DFT results

With r²SCAN+rVV10, we obtain for Ba3Pt2 intermetallic (P-3m1, #164) a ΔEf of -0.70 eV/atom.
With r²SCAN+rVV10, we obtain for CaYCuCl6 (C2) a ΔEf of -2.21 eV/atom.
With r2SCAN meta-GGA, we obtain for YbNiGa intermetallic (Pnma, #62) a ΔEf of -0.56 eV/atom.
With DFT (PBEsol), we obtain for Na3Si5B3O16 (P63, #173) a ΔEf of -2.62 eV/atom.
With r2SCAN meta-GGA, we obtain for NiGeTe (P21/c, #14) a ΔEf of -0.17 eV/atom.
Calculations on Os3Mg8SiH18 (Pm-3m, #221) with r2SCAN meta-GGA yield a ΔEf of -0.38 eV/atom.
In experiments on ZnTiO3 (R-3), the formation enthalpy is -309.1 kcal/mol (298 K). With HSE06 hybrid DFT, we obtain for ilmenite-type zinc metatitanate a ΔEf of -2.53 eV/atom.
Experimentally, CuZn (β′, Pm-3m) has a formation enthalpy of -23.45 kJ/mol (298 K). With r2SCAN meta-GGA, we obtain for CuZn (P4/nmm) a ΔEf of -0.07 eV/atom.
Calculations on CuFe2S6 (copper iron sulfide) (Pmn21, #31) with r²SCAN+rVV10 yield a ΔEf of -0.41 eV/atom.
With r²SCAN+rVV10, we obtain for WMoO6 (tungsten molybdenum oxide) (Pmn21, #31) a ΔEf of -2.16 eV/atom.
Calculations on chalcopyrite copper thiogallate (I-42d, #122) with r2SCAN meta-GGA yield a ΔEf of -0.71 eV/atom.
With r²SCAN+rVV10, we obtain for LaCBr (C2/m, #12) a ΔEf of -1.32 eV/atom.
With r²SCAN+rVV10, we obtain for 1T-HfS2 (P-3m1) a ΔEf of -1.81 eV/atom.
With DFT (PBE), we obtain for CuAl2-type In2Ag a ΔEf of -0.04 eV/atom.
With r2SCAN meta-GGA, we obtain for cubic Laves phase Ir2La a ΔEf of -0.78 eV/atom.
When PbTiO3 (distorted CaTiO3 type, P4mm) is measured, the formation enthalpy is -286.5 kcal/mol (298 K). With r2SCAN meta-GGA, we obtain for lead titanium oxide (R-3, #148) a ΔEf of -2.52 eV/atom.